With r2SCAN, we obtain for Σ3 (112)[1-10] symmetric tilt grain boundary in fcc Ag (remark: not checked against measurements; a lower structure may exist; the work of separation may be too high; may depend on the cell's size) a separation energy of 1.72 J/m^2. With HSE06, we obtain for tetragonal ZrO2:C (P42/nmc, C at 6.25% of cations) (stress-free, one quasi-random Zr30C2O64 cell) (remark: the same calculation in r2SCAN+rVV10 missed its lab check; the tetragonal cell is distorted, and is tetragonal only on average) a mean static relative permittivity at constant strain of 28.4, an ε_min^S (static, smallest principal value) of 22.4, a middle eigenvalue of the static dielectric tensor at fixed strain of 30.7 and a maximum principal value of the clamped static dielectric tensor (constant strain) of 32.0. Calculations on P21/c HfO2 with 6.25% of the cations replaced by La, charge-balanced by O vacancies at 1.56% site concentration (clamped to the polar phase's (001) plane at +1% biaxial strain, in its own lowest orientation, one quasi-random Hf30La2O63 cell) with r²SCAN+rVV10 (remark: not checked against measurements) yield a computed bandgap (counting any defect levels) of 4.12 eV. With r²SCAN+rVV10, we obtain for an unsupported 6-cation-layer (011) slab cleaved from ferroelectric o-HfO2 (Pca21) (polar axis c, with 1 × (F⁻ added on the positive face and O replaced by F on the negative face) per 37 Å² cell) (remark: not checked against measurements) a cation layer 1–2 spacing (numbering from the +P face) of 1.386 Å, a cation layer 2–3 spacing (numbering from the +P face) of 1.974 Å, a cation layer 3–4 spacing (numbering from the +P face) of 1.709 Å, a cation layer 4–5 spacing (numbering from the +P face) of 1.881 Å and a cation layer 5–6 spacing (numbering from the +P face) of 1.593 Å. Calculations on the gas-phase dissociative ionization e⁻ + TiF4(AsH3) → TiF3(AsH3)⁺ + F + 2 e⁻ with r²SCAN-D4//ωB97X-D3(BJ) (remark: not checked against measurements) yield a 0 K thermochemical threshold energy of 12.90 eV. With PBE0-D3(BJ) on r²SCAN+rVV10 geometries, we obtain for the reaction Al-O + NH3 → Al-NH2 + H-O of one molecule with one Al-O bond in vitreous Al2O3 (at one 1.75 Å bond picked for a low product, with the attacked Al bonded to 4 O, and the leaving O to 2 Al at an angle of 141° to the bond) (remark: the same calculation in r2SCAN+rVV10 missed its lab check on reaction energies; a learned potential made the glass; other bonds change too; the search is unsure in glasses with a metal; the molecule splits at another bond first; the attacked bond doesn't fully break) a reaction energy relative to the gas-phase molecule and the pristine glass (negative = exothermic) of -0.45 eV. With ωB97X-D3(BJ), we obtain for the reactant-side complex (gas-phase ligand exchange, NbBr5 + AlCl3 → NbBr4Cl + AlBrCl2) (singlet) an entropy change from the isolated reactants at 298 K and 1 bar of -156.7 J/(mol K) and a Hirshfeld fragment charge (first reactant) of 0.37 e. Calculations on the reaction Si-O + HF → Si-F + H-O of one molecule with one Si-O bond in OSG network (SiCOH) of composition Si22C22O33H66 with as many CH3 groups as silicon atoms (at one 1.62 Å bond picked as typical, with the attacked Si bonded to 3 O and 1 C, and the leaving O to 2 Si at an angle of 150° to the bond) with transition-state theory on r²SCAN+rVV10 (remark: not checked against measurements; the glass is a bond-switching model; no tunnelling or back reaction) yield a common logarithm of the preexponential factor A in s⁻¹ (T = 900 °C, zero-point contribution included) of 12.2. With PBEsol, we obtain for perovskite-type SrTiO3 with 1 Sr atom and 1 O atom removed from a cell of 4 formula units (lowest arrangement found, stress-free, space group P1, pseudocubic axes a ≤ b ≤ c, single domain at 0 K and fixed strain) (remark: the same calculation in r2SCAN+rVV10 missed its lab check; functionals disagree over twofold along one direction; functionals disagree on whether it's polar; the cell is polar, so this may be a frozen ferroelectric's response; omits the quantum motion that keeps real SrTiO3 non-polar) a lowest principal value of the static dielectric constant κ of 19.1, a second-largest principal static dielectric constant of 37.3 and a highest principal value of the static permittivity tensor of 52.4. Calculations on polar orthorhombic (Pca21) Hf0.5Zr0.5O2 with Ga on 3.12% of the cation sites and Ta on 3.12% of the cation sites (stress-free, one quasi-random Hf15Zr15GaTaO64 cell, uniform polarization reversal with oxygen crossing the cation planes, through Pbcm) with r2SCAN (remark: not checked against measurements) yield a ferroelectric switching energy barrier of 158.8 meV per formula unit, an energy of the switched state referenced to the as-built state, dopants staying on the same sites of -0.6 meV per formula unit and a Psp (half the switching charge along c) of 71.4 μC/cm2. Calculations on anatase TiO2 with 1 Sn for Ti in 8 formula units ((101) film at -2% biaxial strain, space group Cm, the ideal anatase cell's axes, single domain at 0 K and fixed strain) with r²SCAN+rVV10 with PBEsol's Born charges and ε∞ (remark: this method missed its lab check) yield a lowest principal value of the static dielectric constant κ of 21.2, a second-largest principal static dielectric constant of 37.6 and a highest principal value of the static permittivity tensor of 59.4. With HSE06-D3(BJ)//r²SCAN+rVV10, we obtain for the reaction O-H* + HfCp2Me2 → O-Hf(C5H5)2Me* + CH4 (first ligand exchange) on hydroxylated (101) surface of α-cristobalite SiO2, 4.9 OH nm⁻², all single silanols (1.63 nm² cell) (remark: not checked against measurements) an adsorption energy before reaction, E(adsorbed) − E(separated) of -0.81 eV, a reaction energy from separated reactants to separated products of -2.61 eV, a reaction energy from separated reactants to adsorbed products, before desorption of -2.81 eV and a product desorption energy of 0.20 eV. With transition-state theory on r²SCAN+rVV10, we obtain for HfCl4 adsorbed on a full inhibitor layer of butanal (bound by butanal → C4H7O* + H*; 3.8 per nm²) on bare C54-TiSi2(001) (1.57 nm² cell) (remark: not checked against measurements; the inhibitors move aside, over an unknown barrier; the slab has a lower form; with estimated vibrations) an Arrhenius parameter Ea of molecular desorption at 250 °C of 1.46 eV, a log10 of the prefactor of molecular desorption in s⁻¹ at 250 °C of 17.6, a log10(k_des/s⁻¹) for molecular desorption at 150 °C of 0.3, a log10(k_des/s⁻¹) for molecular desorption at 250 °C of 3.6 and a log10(k_des/s⁻¹) for molecular desorption at 350 °C of 5.8. Calculations on Pb_Rh at the ISF on the (111) plane in Rh (space group No. 225) with PBEsol on r²SCAN geometries (remark: not checked against measurements) yield a segregation energy at the site closest to the fault plane (negative = bound) of -0.094 eV. Calculations on O solute atom at an Te lattice site, coherent TB on (111), in TeZn (space group No. 216) (a rotation twin, charge 0) with HSE06 on r²SCAN geometries (remark: not checked against measurements) yield a segregation energy at the site closest to the fault plane (negative = bound) of -0.020 eV. With r2SCAN, we obtain for a Ga atom (bonded to 5 O; 3.80 Å from the defect) at interstitial H (charge -1; as H on metal; nearest metals Zn at 1.6 Å, Ga at 1.7 Å, Zn at 3.0 Å, Zn at 3.2 Å and Ga at 3.3 Å) in amorphous-phase InGaZnO4 (remark: not checked against measurements; a learned potential made the glass; usually not the lowest form at this charge; without the cell's charged background, about 0.2 eV higher per unit of positive charge; with the core hole its sign may differ) an initial-state Ga 1s core-level shift (CLS) from the mean Ga binding energy in the defect-free film of 0.09 eV and a Ga 1s binding energy shift without final-state effects, relative to the same atom in the absence of the defect of -0.04 eV.